Simulation summary

compound  symmetry  system  functional  remark  magnetic moment [μB per atom]
CoAl  Pmmn  -  hybrid DFT (HSE06)  doubtful: it relaxed to a cell whose proportions differ from the given one's by over 8%  0.9
Ti3Cu2Al3  P3m1  -  DFT-PBEsol  -  0.1
tricobalt nitride  P6<sub>3</sub>22  -  PBEsol+SOC  -  0.6
AgTi  Pmma  -  DFT (r2SCAN)  -  0.7
TiVWC<sub>3</sub>  P-6  -  DFT (r2SCAN)  -  0.4
RbIrF6  R-3m  on the lattice of KIrF6  LAK  -  0.2
FePd7  Fm-3m  -  DFT (LDA)  -  0.6
1T-vanadium(IV) sulfide  -  uniaxial [11-20] strain of -1.2%  HSE06+D3(BJ)  -  0.3